Calculated properties

| compound | space group | case | theory | remark | result |
|---|---|---|---|---|---|
| NaZnHBr2 | Pmmm | - | HSE06@PBE | - | theoretical band gap 2.67 eV |
| HgGeSe2 | Pmn21 | +2.4% biaxial strain in the (001) plane | GGA-PBE | doubtful: it relaxed to a cell whose proportions differ from the given one's by over 8% | mean electron mass 0.37 electron masses |
| Zn₄S₂SeTe | Pmm2, no. 25 | -2% biaxial strain parallel to (010) | HSE06@PBE | - | theoretical smallest direct gap 2.069 eV |
| GeBiSb₃Te₇ | P3m1, no. 156 | - | r2SCAN+rVV10 | - | theoretical smallest direct gap 0.458 eV |